{"compound": "KClF6", "space_group": "R-3", "system": "+2.25% uniaxial strain along [11-20], other dimensions held", "method": "HSE06 hybrid DFT", "calculated bandgap energy [eV]": 4.41}
{"compound": "Mg2ZnCd2S5", "space_group": "Imm2", "method": "DFT (PBEsol)", "longitudinal wave speed cL in a polycrystal [km s⁻¹]": 4.942, "shear sound speed (polycrystalline) [km s⁻¹]": 2.346, "Debye temperature from elastic wave velocities [K]": 277.8}
{"compound": "Sr2ScNbO6", "space_group": "Fm-3m", "method": "HSE06 hybrid DFT", "ρ_calc [g/cc]": 5.143, "average nearest-neighbour interatomic distance [Å]": 2.156, "cell parameter a [Å]": 8.084, "⟨d⟩ from the Sr site to its 12 NNs [Å]": 2.859}
{"compound": "ZnPbF6", "space_group": "R-3", "system": "+2% uniaxial strain along [1-100]", "method": "DFT (PBEsol)", "E_strained − E_unstrained [meV/atom]": 0.445, "axial stress under uniaxial loading (tensile positive) [GPa]": 0.494}